| formula | symmetry | system | functional | remark | result |
|---|---|---|---|---|---|
| Ga3AlNAs3 | Pm, No. 6 | neutral Al_Ga (site 3 of 3), supercell size: 32 atoms, reference: pure elements | hybrid DFT (HSE06) | doubtful: it includes the strain energy of another functional's geometry | formation energy -0.71 eV |
| GaTeSiAs | P3m1, No. 156 | 2D slab, thickness 1 layer | GAM | doubtful | theoretical band gap 1.22 eV |
| In8As3Sb5 | Cm, No. 8 | S_As (site 2 of 3), sublattice concentration 1/9 | DFT (r2SCAN) | doubtful | substitution energy -0.16 eV |
| In3SbS6 | P21/m, No. 11 | Hf_Sb, sublattice concentration 1/4 | DFT (r2SCAN) | - | theoretical widest gap near the Fermi level 1.073 eV; theoretical gap between filled and empty levels 0.000 eV |
| CoNiCuAl | F-43m, No. 216 | - | DFT (LDA) | - | theoretical band gap 0.00 eV |
| BaAgSbSe3 | P21/m, No. 11 | (110) facet, 11.3-Å-thick slab | optB86b-vdW | - | ionization potential 4.45 eV |
| Pt3Al | P4/mbm | - | TM | - | reflectance at 589 nm 59.14 %; refractive index at 589 nm 4.137; extinction coefficient at 589 nm 3.757; refractive index at 193 nm 1.891; extinction coefficient at 193 nm 1.683 |
| In4Al3Sb7 | Cm, No. 8 | Se_Sb (site 7 of 7), sublattice concentration 1/21 | DFT (LDA) | - | theoretical gap between filled and empty levels 0.000 eV |
| MgScPt4Si2 | Amm2, No. 38 | neutral Pt_Si (6-fold site), supercell size: 24 atoms | DFT (r2SCAN) | - | mean outward shift of the defect site's first shell of neighbours 0.196 Å; largest shift of a host atom 0.236 Å |
| Zr6CoCl15 | Im-3m, No. 229 | - | DD-RSH-CAM | doubtful: the cells may be in different spin or electronic states, so their differences needn't come from the stated change | theoretical widest gap near the Fermi level 2.413 eV; theoretical gap between filled and empty levels 2.413 eV |
| SrLaCuSe3 | P21/m | (010) surface, 6.2 Å film | HISS+SOC | - | ionization potential 5.17 eV |
| Ti6O | Cmmm, No. 65 | (010) facet, 4.1-Å-thick slab | v2-sregTM | - | density of states within about 0.2 eV of the Fermi level 1.588 states/eV per atom |